- Σ11 (332)[1-10] symmetric tilt grain boundary in bcc W: PBEsol with spin–orbit coupling + Landauer transport (remark: the same calculation in r2SCAN missed its lab check) RA 1.96 fΩ m², mean reflection coefficient for electrons 60.6 %, areal Landauer conductance 0.3101 ×10¹⁵ S/m²
- Σ13 (510)[001] symmetric tilt grain boundary in fluorite CoSi2: r2SCAN + Landauer transport (remark: this method missed its lab check on pure metals' clean boundaries) RA 1.53 fΩ m², mean reflection coefficient for electrons 54.9 %, areal Landauer conductance 0.3579 ×10¹⁵ S/m²
- asymmetric 43.2° grain boundary (5 -8 4)/(-10 -2 1) (Σ35) in fcc Al: LAK + Landauer transport (remark: the same calculation in r2SCAN missed its lab check; a lower structure may exist) RA 0.374 fΩ m², average electron reflection coefficient, incident from the (5 -8 4) grain 33.3 %, average electron reflection coefficient, incident from the (-10 -2 1) grain 35.5 %, areal Landauer conductance 0.9190 ×10¹⁵ S/m²
- Σ9 (221)/[1-10] symmetrical tilt grain boundary of fcc rhodium: r2SCAN + Landauer transport (remark: this method missed its lab check) RA 0.407 fΩ m², mean reflection coefficient for electrons 47.9 %, areal Landauer conductance 1.177 ×10¹⁵ S/m²
- the Σ13 (31-40)[0001] symmetric tilt grain boundary in hcp Re: LAK + Landauer transport (remark: the same calculation in r2SCAN missed its lab check) RA 2.11 fΩ m², mean reflection coefficient for electrons 68.4 %, areal Landauer conductance 0.3244 ×10¹⁵ S/m²
- fcc Ir(111) / 4 atomic planes of W2N (fcc metal with ordered N in half of its octahedral holes)(001) / fcc Ir(111) junction, listed from the bottom up, matched at 15:5:15 surface cells, strained by up to 2.8%, each crystal's close-packed rows turned from the last one's by 4° then 4°, the two leads aligned: r2SCAN + Landauer transport (remark: this method missed its lab check on sharp joins of pure metals; an idealized interface; a layer is distorted or partly rebuilt) RA 3.00 fΩ m², mean reflection coefficient for electrons 85.2 %, areal Landauer conductance 0.2842 ×10¹⁵ S/m²
- Σ19 (116)[1-10] symmetric tilt grain boundary in CsCl-type RhAl: LAK + Landauer transport (remark: the same calculation in r2SCAN missed its lab check on pure metals' clean boundaries) RA 2.56 fΩ m², mean reflection coefficient for electrons 53.2 %, areal Landauer conductance 0.2078 ×10¹⁵ S/m²
- Σ51 (117)[1-10] symmetric tilt grain boundary in fcc Au: PBEsol + Landauer transport (remark: the same calculation in r2SCAN missed its lab check) RA 0.167 fΩ m², mean reflection coefficient for electrons 12.8 %, areal Landauer conductance 0.7634 ×10¹⁵ S/m²
- N-terminated rock-salt TiN(111) / C54 TiSi2(001) junction, listed from the bottom up, matched at 7:3 surface cells, strained by up to 2.3%, each crystal's close-packed rows turned from the last one's by 18°, with a the shortest axis and c the longest: PBEsol + Landauer transport (remark: the same calculation in r2SCAN missed its lab check on sharp joins of pure metals; an idealized interface; a lower structure may exist) RA 2.49 fΩ m², average reflection probability for electrons incident from the lower TiN 80.0 %, mean backscattering probability for electrons from the upper TiSi2 51.7 %, areal Landauer conductance 0.2648 ×10¹⁵ S/m²
- the (31-41) twin boundary in hcp Ti: r2SCAN + Landauer transport (remark: this method missed its lab check; may depend on the cell's size) RA 3.37 fΩ m², mean reflection coefficient for electrons 67.0 %, areal Landauer conductance 0.1990 ×10¹⁵ S/m²
- (11-21)[1-100] symmetric tilt grain boundary in AlB2-type TiB2: LAK + Landauer transport (remark: the same calculation in r2SCAN missed its lab check on pure metals' clean boundaries) RA 3.45 fΩ m², mean reflection coefficient for electrons 54.9 %, areal Landauer conductance 0.1592 ×10¹⁵ S/m²
- asymmetric 50.1° grain boundary (2 -3 0)/(-2 8 -7) (Σ39) in fluorite NiSi2: LAK + Landauer transport (remark: the same calculation in r2SCAN missed its lab check on pure metals' clean boundaries; a lower structure may exist; may depend on the cell's size; may not be converged) RA 4.25 fΩ m², average electron reflection coefficient, incident from the (2 -3 0) grain 68.5 %, average electron reflection coefficient, incident from the (-2 8 -7) grain 69.5 %, areal Landauer conductance 0.1624 ×10¹⁵ S/m²
- the fcc Cu(111) / fcc Rh(111) junction, the lowest in energy of 3 small samples, listed from the bottom up, matched at 13:12 surface cells, strained by up to 1.1%, each crystal's close-packed rows turned from the last one's by 16°, with about 25% of the atoms exchanged at random between the two interfacial planes: LAK + Landauer transport (remark: the same calculation in r2SCAN missed its lab check on sharp joins of pure metals; the mixing is imposed, and needn't be stable) RA 0.645 fΩ m², 1 − T̄ for electrons incident from the lower Cu (T̄ = mean transmission probability) 31.7 %, mean electron reflectance for downward incidence from the upper Rh 66.4 %, areal Landauer conductance 0.7607 ×10¹⁵ S/m²
- fcc Ir(111) / melt-quenched Ta3SiN2 (≈ 10 Å) / fcc Ir(111) trilayer, the lowest in energy of 3 small samples, listed from the bottom up, close-packed rows parallel, the two leads aligned: PBEsol + Landauer transport (remark: the same calculation in r2SCAN missed its lab check on sharp joins of pure metals; a learned potential made the glass) RA 4.00 fΩ m², mean reflection coefficient for electrons 88.5 %, areal Landauer conductance 0.2212 ×10¹⁵ S/m²
- Σ31 (7-32)[11-2] symmetric tilt grain boundary in fcc Ir: LAK + Landauer transport (remark: the same calculation in r2SCAN missed its lab check) RA 0.525 fΩ m², mean reflection coefficient for electrons 51.2 %, areal Landauer conductance 0.9755 ×10¹⁵ S/m²
- bcc Mo(110) / I4/mmm Pt2Si(112) junction, listed from the bottom up, matched at 6:2 surface cells, strained by up to 2.9%, each crystal's close-packed rows turned from the last one's by 16°: r2SCAN + Landauer transport (remark: this method missed its lab check on sharp joins of pure metals; an idealized interface) RA 1.99 fΩ m², 1 − T̄ for electrons incident from the lower Mo (T̄ = mean transmission probability) 71.1 %, mean backscattering probability for electrons from the upper Pt2Si 58.2 %, areal Landauer conductance 0.3245 ×10¹⁵ S/m²
- Σ67 (972)[-111] symmetric tilt grain boundary in bcc Mo: LAK + Landauer transport (remark: the same calculation in r2SCAN missed its lab check) RA 0.811 fΩ m², mean reflection coefficient for electrons 47.9 %, areal Landauer conductance 0.5905 ×10¹⁵ S/m²
- aluminum on the ruthenium sublattice at the asymmetric Σ75 boundary between (3 -4 0) and (2 -11 10) grains of CsCl-type RuAl misoriented by 52.2°, lowest arrangement found, 3.0 antisite atoms per nm²: r2SCAN + Landauer transport (remark: this method missed its lab check on pure metals' clean boundaries) RA 2.06 fΩ m², average electron reflection coefficient, incident from the (3 -4 0) grain 73.6 %, average electron reflection coefficient, incident from the (2 -11 10) grain 73.7 %, areal Landauer conductance 0.3580 ×10¹⁵ S/m²
- Σ49 (9-14)[11-2] symmetric tilt grain boundary in fcc Cu: LAK + Landauer transport (remark: the same calculation in r2SCAN missed its lab check) RA 0.157 fΩ m², mean reflection coefficient for electrons 15.3 %, areal Landauer conductance 0.9721 ×10¹⁵ S/m²
- MnP-type NiSi(010) / 4 atomic planes of bcc Ta(110) / MnP-type NiSi(010) junction, listed from the bottom up, matched at 3:11:3 surface cells, strained by up to 1.1%, each crystal's close-packed rows turned from the last one's by 7° then 7°: PBEsol + Landauer transport (remark: the same calculation in r2SCAN missed its lab check on sharp joins of pure metals; an idealized interface; a lower structure may exist) RA 3.15 fΩ m², mean reflection coefficient for electrons 64.3 %, areal Landauer conductance 0.2040 ×10¹⁵ S/m²
- pair of C11b MoSi2(110) leads with 7.1 × 10¹⁴ atoms cm⁻² of O between them, listed from the bottom up, close-packed rows parallel: PBEsol + Landauer transport (remark: the same calculation in r2SCAN missed its lab check on sharp joins of pure metals; an idealized interface; sensitive to the cell, as the crystal has few channels; a lower structure may exist) RA 14.4 fΩ m², mean reflection coefficient for electrons 63.6 %, areal Landauer conductance 0.04415 ×10¹⁵ S/m²
- bcc Nb(110) / bcc W(110) junction, listed from the bottom up, strained by up to 2.1%, close-packed rows parallel: PBEsol + Landauer transport (remark: the same calculation in r2SCAN missed its lab check; an idealized interface) RA 1.24 fΩ m², 1 − T̄ for electrons incident from the lower Nb (T̄ = mean transmission probability) 73.7 %, mean electron reflectance for downward incidence from the upper W 44.5 %, areal Landauer conductance 0.4783 ×10¹⁵ S/m²
- fcc Ir(111) / melt-quenched W2C (≈ 10 Å) / fcc Ir(111) trilayer, the lowest in energy of 3 small samples, listed from the bottom up, close-packed rows parallel, the two leads aligned: PBEsol + Landauer transport (remark: the same calculation in r2SCAN missed its lab check on sharp joins of pure metals; a learned potential made the glass) RA 2.69 fΩ m², mean reflection coefficient for electrons 83.9 %, areal Landauer conductance 0.3115 ×10¹⁵ S/m²
- the Σ9 (111)/(-1-15)[1-10] asymmetric tilt grain boundary in fcc Ag: LAK + Landauer transport (remark: the same calculation in r2SCAN missed its lab check) RA 0.113 fΩ m², mean reflection coefficient for electrons 8.98 %, areal Landauer conductance 0.7910 ×10¹⁵ S/m²
- δ-Ni2Si(010) / 4 atomic planes of hcp Ru(0001) / δ-Ni2Si(010) junction, listed from the bottom up, matched at 2:11:2 surface cells, strained by up to 2.3%, each crystal's close-packed rows turned from the last one's by 1° then 1°: LAK + Landauer transport (remark: the same calculation in r2SCAN missed its lab check on sharp joins of pure metals; an idealized interface) RA 2.28 fΩ m², mean reflection coefficient for electrons 59.5 %, areal Landauer conductance 0.2609 ×10¹⁵ S/m²
- the Σ51 (117)[1-10] symmetric tilt grain boundary in CsCl-type IrAl: LAK + Landauer transport (remark: the same calculation in r2SCAN missed its lab check on pure metals' clean boundaries; may not be converged) RA 7.26 fΩ m², mean reflection coefficient for electrons 67.6 %, areal Landauer conductance 0.09312 ×10¹⁵ S/m²
- Mo2N (fcc metal with ordered N in half of its octahedral holes)(001) / fcc Ir(111) junction, listed from the bottom up, matched at 6:17 surface cells, strained by up to 1.6%, each crystal's close-packed rows turned from the last one's by 4°: LAK + Landauer transport (remark: the same calculation in r2SCAN missed its lab check on sharp joins of pure metals; an idealized interface; may not be converged; a lower structure may exist) RA 2.48 fΩ m², average reflection probability for electrons incident from the lower Mo2N 59.1 %, mean electron reflectance for downward incidence from the upper Ir 84.5 %, areal Landauer conductance 0.2898 ×10¹⁵ S/m²
- the bcc Mo(110) / 4 atomic planes of rock-salt HfN(001) / bcc Mo(110) junction, listed from the bottom up, matched at 7:5:7 surface cells, strained by up to 1.7%, each crystal's close-packed rows turned from the last one's by 9° then 9°: PBEsol + Landauer transport (remark: the same calculation in r2SCAN missed its lab check on sharp joins of pure metals; an idealized interface) RA 2.94 fΩ m², mean reflection coefficient for electrons 77.7 %, areal Landauer conductance 0.2638 ×10¹⁵ S/m²
- asymmetric 53° grain boundary (12 -10 -2 3)/(-4 -6 10 13) in hcp Ru: PBEsol + Landauer transport (remark: the same calculation in r2SCAN missed its lab check) RA 0.787 fΩ m², mean electron reflection probability for incidence from the (12 -10 -2 3) grain 51.8 %, mean electron reflection probability for incidence from the (-4 -6 10 13) grain 59.0 %, areal Landauer conductance 0.7037 ×10¹⁵ S/m²
- the CsCl-type RuAl(110) / 4 atomic planes of hcp Ru(0001) / CsCl-type RuAl(110) junction, listed from the bottom up, matched at 5:10:5 surface cells, strained by up to 3.2%, close-packed rows parallel: LAK + Landauer transport (remark: the same calculation in r2SCAN missed its lab check on sharp joins of pure metals; an idealized interface) RA 2.20 fΩ m², mean reflection coefficient for electrons 74.9 %, areal Landauer conductance 0.3408 ×10¹⁵ S/m²
- Σ25 (710)[001] symmetric tilt grain boundary in rock-salt TiN: LAK + Landauer transport (remark: the same calculation in r2SCAN missed its lab check on pure metals' clean boundaries) RA 1.63 fΩ m², mean reflection coefficient for electrons 65.2 %, areal Landauer conductance 0.3995 ×10¹⁵ S/m²
- the Σ53 (6-41)[11-2] symmetric tilt grain boundary in bcc Ta: PBEsol + Landauer transport (remark: the same calculation in r2SCAN missed its lab check; may depend on the cell's size) RA 1.04 fΩ m², mean reflection coefficient for electrons 64.8 %, areal Landauer conductance 0.6244 ×10¹⁵ S/m²